Computed values

α-cristobalite SiO2(101) with a single-silanol density of 4.9 nm⁻², band of the bend of OH bonded to Ge (the lower in wavenumber of 2 such; one mode per cell) at the reacting site after the step Ge-O-H* + HfCl4 → Ge-O-HfCl3* + HCl (earlier: GeCl4 binds at O-H and loses Cl as HCl, then H2O replaces the grafted group's Cl with OH, releasing HCl (three times)), 1.6 nm² cell / DFT (PBEsol) (remark: not checked against measurements; the product may have lower forms; rough, from few k-points) / infrared intensity (per cell, summed over both in-plane directions): 27 km/mol